Computed values

parallel bilayer of WSi2N4 in AbBcBbA AbBcBbA stacking, at +2% biaxial strain, sites lettered from the bottom, anions in capitals by HSE06-D3(BJ) on r²SCAN+rVV10 geometries (remark: not checked against measurements; sensitive to the layer spacing, which this method didn't relax) -> stacking energy relative to AbBcBbA BcCaCcB 100.77 meV per unit cell
amorphous Ga-Zn mixed oxide with a molar Ga-to-Zn ratio of 1:5, O atom (bonded to 1 Ga and 2 Zn; 3.65 Å from the defect) at an O vacancy holding two H (charge +2; as one H on metal and a hydroxyl; the missing O was bonded to 2 Ga and 1 Zn; nearest metals Ga at 1.7 Å, Zn at 2.0 Å, Ga at 2.9 Å, Zn at 3.0 Å and Ga at 3.3 Å) by LAK on r²SCAN geometries (remark: such values missed their lab check; a learned potential made the glass) -> ¹⁷O QCC (C_Q) 4.27 MHz
aminated (001)-oriented monoclinic HfO2 with surface densities of 3.8 nm⁻² for bridging NH2 and 3.8 nm⁻² for bridging OH, surface Hf atom (bonded to 6 O; 1.7 Å below the adsorbate-free surface's top heavy atom) beside intact adsorbed hexafluoroacetylacetone (enol), coverage 0.95 per nm² by PBEsol ΔSCF on r²SCAN+rVV10 geometries (remark: its lab check passed, but had no case like this; the surface is metastable, as it has a lower form; its calibration, in a metal, may not carry over; at best metastable, as a reacted form is lower; a bond of the surface opens; less sure for a transition metal in a compound) -> BE(Hf 4f7/2) relative to E_vac of the surface prior to adsorption (single-line experimental calibration) 20.46 eV
amorphous InGaZnO4 of low density (5.24 g/cm³), O atom (of a hydroxyl; neighbours Ga at 1.93 Å (which has 4 O), In at 2.36 Å (6 O), Zn at 2.44 Å (5 O); H at 0.967 Å; 0.97 Å from the defect) at interstitial H (charge +1; as a hydroxyl; nearest metals Ga at 2.5 Å, Zn at 2.7 Å, In at 2.9 Å, Ga at 3.0 Å and In at 3.0 Å), 1 eV broadening, energy scale calibrated to ZnO's measured peak by r²SCAN with half a core hole (remark: such values missed their lab check; a learned potential made the glass) -> O K-edge absorption threshold (taken at a cross-section of 0.25 Mb) 533.54 eV, O K-edge XAS intensity-weighted average energy (IWAE, 528–548 eV) 539.88 eV, location of the 1st of 3 maxima in the O K-edge absorption cross-section 536.4 eV, energy position of oxygen K-edge XANES peak 2 of 3 539.5 eV, E_peak (O K-edge absorption, peak 3 of 3) 541.6 eV
RuSi in Pm-3m, Ta migration by the vacancy mechanism, on Ru's site, paired with a vacancy of Ru, rich limits set by the pure elements or spontaneous vacancies, ignoring other compounds by RPBE on r²SCAN geometries (remark: the same calculation in r2SCAN missed its lab check; an upper bound; diffusion in real samples may be far faster) -> Q with thermal equilibrium vacancies (Ru-rich limit) 4.20 eV, Q with thermal equilibrium vacancies (Si-rich limit) 3.73 eV
Au in Fm-3m, #225, C bound to a monovacancy, C next to 5 Au, including the vacancy's formation, C taken from CH4 with release of H2 by r2SCAN meta-GGA (remark: not checked against measurements) -> dissolution energy neglecting zero-point vibrations 5.89 eV, heat of solution with zero-point correction 5.31 eV
aqueous equilibrium [Sr(C2H5O7P2)(H2O)7]⁻ ⇌ [Sr(C2H4O7P2)(H2O)5]²⁻ + 2 H2O + H⁺, ligand, in any protonation state: 1-hydroxyethane-1,1-diphosphonate by PBE0-D3(BJ)/SMD//B3LYP-D4 with 12 explicit outer waters (remark: the same calculation in ωB97M-V/SMD missed its lab check; the method's mean absolute error on like measurements is 2.2 log units) -> negative base-10 logarithm of the acid dissociation constant at 25 °C 2.5
wurtzite AlN in P63mc, vanadium (V, which isn't a vacancy) on Al's site, charge -1, spin 3/2, about C1 symmetry, nucleus: Al with 4 N at 1.83 to 1.91 Å, 3.11 Å from the atom with the most spin by DD-PBE0 on HSE06 geometries (remark: the isotropic part lacks core polarization) -> a_iso(²⁷Al) 6.19 MHz, ²⁷Al anisotropic hyperfine constant b (A∥ = a + 2b) -0.52 MHz
Ga-site vacancy close to the SiO2/GaN(1-100) interface, 4.3 Å into the GaN from interface 2, at a site bonded to 4 N by r2SCAN meta-GGA (remark: one site in one model; the same calculation in HSE06 missed its lab check) -> disproportionation energy U_eff for 2 D^q → D^(q+1) + D^(q−1), q = -1 0.48 eV, disproportionation energy U_eff for 2 D^q → D^(q+1) + D^(q−1), q = -2 0.53 eV
bare In0.5Ga0.5As(110), O atom (in OH; bonded to H, and to Ga of the surface; accepting an H bond from O) of reacted H2O2 (split into OH (on As) and OH (on Ga)), coverage 0.69 per nm² by PBEsol ΔSCF on r²SCAN+rVV10 geometries (remark: its lab check passed, but had no case like this; the alloy is an ordered stand-in; other products may be lower) -> BE(O 1s) relative to E_vac of the surface prior to adsorption (single-line experimental calibration) 535.72 eV
polar orthorhombic (Pca21) Hf0.5Zr0.5O2, (101) film at -2% biaxial strain, one quasi-random Hf16Zr16O64 cell, uniform polarization reversal with the polar and spacer layers swapping roles by r2SCAN meta-GGA (remark: not checked against measurements) -> ferroelectric switching barrier 24.8 meV per formula unit, ½ΔP on switching, c-axis component 56.2 μC cm⁻²
slab model of the monoclinic ZrO2 (001) surface (P21/c, free-standing, 6 cation layers), 2×1 cell, bare, doped with 2 Sc for Zr and 1 O vacancy per 54 Å² cell, dopants in the second cation layer by PBEsol on r²SCAN+rVV10 geometries (remark: not checked against measurements; includes a move of the O vacancy to the surface) -> E_sol, Sc from bixbyite Sc2O3, monoclinic ZrO2 given off 0.344 eV per Sc, change in vacuum-level discontinuity on dopant incorporation (surface near the dopants minus remote surface) -1.25 eV
β-Si3N4, Nb substituting for Si, charge 0, spin 1/2, about Cs symmetry, nucleus: Nb with 5 N at 1.94 to 2.76 Å, part of the defect and with the most spin by r²SCAN on HSE06 geometries (remark: transition-metal guests' couplings missed their lab check; the orbital term is left out, and may be large; in a test radical the isotropic part was over 25% off the all-electron value) -> axial part (A∥ − A_iso)/2 of the niobium-93 hyperfine tensor 75.4 MHz
bare (110) face of GaAs, surface As atom (bonded to H and 3 Ga; 0.4 Å below the adsorbate-free surface's top heavy atom) beside the adsorbed product of the step H2O → OH* + H* (H2O dissociates at a bond to H), coverage 0.74 per nm² by r²SCAN on r²SCAN+rVV10 geometries (remark: the product may have lower forms) -> net Bader charge of the arsenic atom in the ground state -0.28 e, Q_Bader of As (final state, incl. core-hole charge) -0.37 e
the reaction AlCl3* → AlCl2* + Cl* on Al-terminated θ-CuAl2(001) precovered with 3.8 (Cp) per nm², 1.83 nm² cell by harmonic transition-state theory on r²SCAN+rVV10//rev-vdW-DF2 (remark: the same calculation in rev-vdW-DF2 missed its lab check on clean surfaces' barriers; the surface itself rearranges; the layer rearranges into a higher form than its reference, and a lower one may exist; the search may have missed a lower arrangement of the layer; any barrier to entering the layer is left out; only an estimate, as no saddle converged; may be too fast, as any rise to the separated fragments isn't counted) -> log₁₀ of the reaction probability per gas-surface collision at 300 °C, without blocking by the layer -6.2
a-InGaZnO (In:Ga:Zn = 5:1:6), Zn atom (bonded to 4 O; 2.43 Å from the defect) at interstitial H (charge +1; as a hydroxyl; nearest metals Zn at 2.4 Å, Zn at 2.4 Å, In at 2.6 Å, Ga at 2.7 Å and In at 2.9 Å) by HSE06 on r²SCAN geometries (remark: such values missed their lab check; a learned potential made the glass; the sign means little, as η is near 1) -> nuclear quadrupole coupling constant C_Q of ⁶⁷Zn 14.1 MHz